Calculated properties

With r²SCAN, we obtain for ZrPd6Ag in P4/mmm a mean Bader basin volume (Zr) of 12.2 Å³, a mean Bader basin volume (Pd) of 16.4 Å³ and a mean Bader basin volume (Ag) of 15.4 Å³.

With r²SCAN+rVV10, we obtain for the mercury aluminum selenide HgAl2Se3 in C2/m an energy of formation of -0.7 eV per atom.